Computed values

Q: What does DFT-r2SCAN give for Ca1 Ni1 Pa1 S4 (space group P21/m, no. 11)?
A: The unscreened Drude plasma energy is 2.02 eV, the lowest unscreened intraband plasma energy over electric-field directions is 0.23 eV, the ħω of the lowest plasmon is 18.43 eV, the opaque-surface solar absorptance α_sol is 64 %, the visible light transmission (VLT) through a 10 nm film is 48 % and the bandwidth of hyperbolic dispersion is 0.29 eV.

Q: What does r2SCAN+rVV10 give for C5H8N4OS (space group P21/c, no. 14)?
A: The n-type DOS effective mass is 7.0 m0, the conduction-band effective DOS at 300 K is 4.6e+20 per cm³, the E_CB2 − E_CB1 is 0.00 eV, the hole effective mass is 9.4 m0, the density of states effective mass of holes is 7.9 m0 and the effective valence band density of states (300 K) is 5.6e+20 per cm³.